Relaxed structures from a DFT study of the gas-phase protolysis WO(OH)F3 + H2O → WO(OH)2F2 + HF

They can include metastable forms and fragments. Learned potentials proposed many of the starting structures.

A free molecule (3 F, 1 H, 2 O and 1 W atoms, singlet), relaxed in ωB97X-D3(BJ):
7
pbc="F F F"
W -0.003 -0.347 -0.16
F -1.451 0.723 -0.666
F 0.972 -1.414 0.997
F -1.232 -1.742 -0.248
O 0.541 1.11 0.884
H 0.27 2.026 0.758
O 0.903 -0.356 -1.565

The reactants' complex (3 F, 3 H, 3 O and 1 W atoms, singlet), relaxed in ωB97X-D3(BJ):
10
pbc="F F F"
W 0.584 -0.32 -0.618
F 0.981 -1.584 0.722
F -0.94 -1.381 -0.902
F 1.664 0.826 0.406
O -0.267 1.149 -1.408
H -0.943 1.663 -0.951
O 1.599 -0.776 -1.866
O -0.894 0.34 1.205
H -1.443 -0.426 1.429
H -0.342 0.509 1.983
